Ru2Rh3Pt4 [C2/m] | DFT-r2SCAN | bare Drude plasma energy: 5.41 eV | smallest principal Drude plasma energy ħω_p: 4.97 eV | −ε′/ε″ (633 nm): 0.90 | αs (opaque sample): 18 % | VLT (10 nm film): 10 % | width of the photon-energy range with hyperbolic dispersion: 0.00 eV
Pd2LuSi2 [I4/mmm] | DFT-r2SCAN | bare Drude plasma energy: 5.62 eV | smallest principal Drude plasma energy ħω_p: 4.78 eV | lowest volume plasmon energy Ep: 16.61 eV | −ε′/ε″ (633 nm): 0.45 | αs (opaque sample): 39 % | VLT (10 nm film): 40 %